180° ferroelectric domain wall lying in the (11-20) plane of wurtzite AlN, armchair IDB, -2% biaxial strain in the c-plane / r2SCAN meta-GGA (remark: not checked against measurements) / domain wall energy: 313.4 mJ/m² / domain-wall migration barrier per unit area: 373.5 mJ/m² / polarization difference across the domain wall: 288.5 μC/cm2
gas-phase reaction As(OEt)3 → As(OEt)2 + OEt / CCSD(T)//PBE0-D3(BJ) (remark: not checked against measurements) / bond-breaking enthalpy at 298 K: 330.7 kJ/mol
Ir (Fm-3m), P on Ir's site / RPBE + defect scattering theory (remark: spin-orbit coupling would change it) / residual resistivity per atomic percent in the dilute limit: 4.99 μΩ cm per at.%
4H-SiC (P63mc), interstitial Ta, net spin 0 μB at charge +3 and 1 μB at charge +2 / HISS (remark: such values missed their lab check) / vertical optical emission energy, conduction band to defect, charge +3 before capture: 1.79 eV / vertical optical ionization energy, electron to the conduction band, initial charge state +2: 2.75 eV / vertical luminescence energy for valence-band hole capture, initial defect charge +2: 0.93 eV / vertical absorption energy for exciting a valence band electron to the defect at charge +3: 1.89 eV
amorphous SiO2 on amorphous InGaZnO4, In atom (bonded to 5 O at 1.98 to 2.43 Å; 3.3 Å from the defect's centre; 0.7 Å into the amorphous SiO2 from the interface) at an O vacancy (charge 0; 1.3 Å into the amorphous InGaZnO4 from the interface) in a stack / HSE06 ΔSCF (remark: atoms' shifts narrowly missed their lab check; one small model of the interface; includes a wider rearrangement of the stack; includes this model's interface dipole) / In 3d core-level shift with respect to the mean binding energy in the interior of a-InGaZnO4 without the defect: 0.56 eV
diamond (C), substitutional Hf atom (Hf_C), total magnetization (μB): 1 for q = +1, 0 for q = 0 / r2SCAN meta-GGA (remark: such values missed their lab check) / ΔE_rel at q = +1, initial geometry q = 0: 0.20 eV / dimensionless Huang–Rhys coupling constant S for the defect relaxing in charge state +1 from its charge 0 geometry: 7.2 / 1D effective phonon energy ħΩ, charge +1, +1/0 CCD: 28 meV / ΔE_rel at q = 0, initial geometry q = +1: 0.29 eV / dimensionless Huang–Rhys coupling constant S for the defect relaxing in charge state 0 from its charge +1 geometry: 9.1 / 1D effective phonon energy ħΩ, charge 0, +1/0 CCD: 32 meV
amorphous SiO2 with 4.1 Si-CH3 groups/nm², O atom (in C3H6O2; bonded to C, and to Si of the surface) of reacted EtCOOH (turned into C4H9O2 (with CH3 from the slab, on Si)), adsorbed at a surface density of 0.69 × 10¹⁴ per cm² / r²SCAN on r²SCAN+rVV10 geometries (remark: one small patch, and a learned potential made the glass; other products may be lower) / ground-state partial charge on O from Bader analysis: -1.40 e / net Bader charge of the core-ionized oxygen atom, core-hole charge included: -0.79 e / Bader electrons gained by the adsorbate upon core-hole creation (overestimates the charge transfer): 0.32
bare W(110) versus amorphous Si3N4 with 4.3 NH2 and 4.3 NH per nm², initial uptake of bis(ethylbenzene)molybdenum after the inhibitor butanal (100 Pa; a full layer wherever it stays), p_precursor = 10 Pa / transition-state theory on optB88-vdW//r²SCAN+rVV10 (no better than guessing on published processes) (remark: r2SCAN+rVV10 missed its lab check on sticking probabilities; first steps on ideal surfaces, not a film's selectivity; one patch of a glass that a learned potential made; the slab has a lower form; this approach missed its lab check on selectivity; uptake on Si3N4 is rough; uptake on W(110) may be too high) / log10(R_W(110)/R_Si3N4) for uptake at 150 °C: -3.0 / log10(R_W(110)/R_Si3N4) for uptake at 250 °C: -2.3 / log10(R_W(110)/R_Si3N4) for uptake at 350 °C: -1.9
CsCl-type YTl (Pm-3m), r2SCAN structure / r²SCAN+SOC + Boltzmann transport with a constant mean free path (remark: not checked against measurements) / three-axis-averaged transverse orbital Δρ/ρ(0) at Bℓ = 100 T nm (ℓ the mean free path): 0.74 % / three-axis-averaged transverse orbital Δρ/ρ(0) at Bℓ = 1000 T nm (ℓ the mean free path): 40 % / longitudinal Lorentz-force magnetoresistance Δρ/ρ0 (three-axis mean, B × mean free path = 100 T nm): 0.42 % / longitudinal Lorentz-force magnetoresistance Δρ/ρ0 (three-axis mean, B × mean free path = 1000 T nm): 18 %
polar orthorhombic (Pca21) HfO2 with Sn on 3.12% of the cation sites, stress-free, one quasi-random Hf31SnO64 cell, lowest unconstrained path found for polarization reversal in 32 formula units / HSE06 on r²SCAN+rVV10 geometries (remark: not checked against measurements) / barrier height for polarization switching: 71.2 meV per formula unit
Pca2_1 ZrO2 (111) slab in vacuum (5 cation layers), polar axis [001], HCl-covered surfaces (1 HCl/46 Å² each) / r²SCAN on r²SCAN+rVV10 geometries (remark: not checked against measurements; includes the effect of the field from its faces' net charge; it may have no barrier to the lower form; only metastable) / surface excess energy per unit area relative to the parent crystal and gaseous HCl at 0 K, averaged over both sides: 0.770 J m-2 / ΔE vs. bulk m-phase (P21/c) and free HCl at 0 K: 269.8 meV per cation / total-energy change on adsorption per HCl added to the pristine slab (negative if stabilizing): -1.653 eV
a-Al2O3/a-In3GaZn2O8 stack, Al atom (bonded to 5 O at 1.76 to 2.09 Å; 0.3 Å into the amorphous In3GaZn2O8 from the interface) in a stack / PBEsol ΔSCF on HSE06 geometries (remark: atoms' shifts narrowly missed their lab check; one small model of the interface; the frozen core made Al's shifts 12% off in test molecules; includes this model's interface dipole) / aluminum 2p binding energy minus its average over the interior of the amorphous Al2O3 layer: -0.40 eV / initial-state Al 2p CLS (vs. a-Al2O3 interior average): -0.20 eV / Al 2p final-state shift vs. the mean BE inside the a-Al2O3 layer: -0.20 eV